Simulation summary

hybrid DFT (HSE06) gives Si on the N site paired with the N vacancy (Si_N–V_N) in β-Si3N4 (charge +1, spin 1/2, on the N site with 3 Si at a mean 1.73 Å and the N site with 3 Si at a mean 1.74 Å, about C1 symmetry, nucleus: Si with 3 N at 1.73 to 1.74 Å, 3.02 Å from the atom with the most spin) (remark: the isotropic part lacks core polarization) a ²⁹Si A-tensor principal component of least magnitude of -277 MHz, a ²⁹Si principal hyperfine coupling constant (intermediate in magnitude) of -279 MHz and a ²⁹Si HF tensor principal value Aii (largest in magnitude) of -351 MHz.

r²SCAN+rVV10 gives zinc blende Al0.67Sc0.33N with Be on 6.25% of the cation sites and compensating vacancies on 2.08% of the N sites (stress-free, one quasi-random Al29Sc16Be3N47 cell) an effective coordination number (ECN) of Al of 4.0, a mean bond length at Al sites of 1.908 Å, an effective coordination number (ECN) of Sc of 3.9, a mean bond length at Sc sites of 2.064 Å, an effective coordination number (ECN) of Be of 3.3 and a mean bond length at Be sites of 1.750 Å.